First-principles data

Formula & Space group & System & Functional & Result \\
\hline
ordered In$_{0.4}$Al$_{0.6}$P$_{0.2}$As$_{0.8}$ & #160 & $\mathrm{V_{As}}^{0}$ (next to 4 In), supercell of 40 atoms & r2SCAN meta-GGA & max. atomic spin moment m$_s$ 0.096 μ_B \\
Ru2RhAl3 & P-3m1 & (10-10) surface, 10.9 Å film & DFT (PBEsol) & surface energy γ 2.91 J m⁻² \\
SrHg3 & P63/mmc & - & PBEsol+D3 & density of states within about 0.4 eV of the Fermi energy 0.485 states/eV per atom \\
InPtY$_2$ & #123 & - & r2SCAN meta-GGA & heat of formation -0.97 eV/atom \\
Al$_7$Ta$_6$ & #166 & - & DFT (PBEsol) & lowest optical phonon frequency at Γ (imaginary shown as negative) 80.03 1/cm \\
Pd$_3$Pt$_4$Ir & #12 & $\mathrm{Zn_{Pd}}$ (next to 4 Pd and 8 Pt), 1-in-12 replacement & PET-OMat-S (machine-learned potential) & substitution energy -1.15 eV \\
(100)-oriented LiKS surface & #129 & slab thickness = 8.5 Å & r2SCAN+rVV10 & IP 4.13 eV \\
(100)-oriented Ca$_4$Sb$_2$N surface & #139 & slab thickness = 7.1 Å & DFT (PBEsol) & density of states within about 0.2 eV of the Fermi energy 0.674 states/eV per atom \\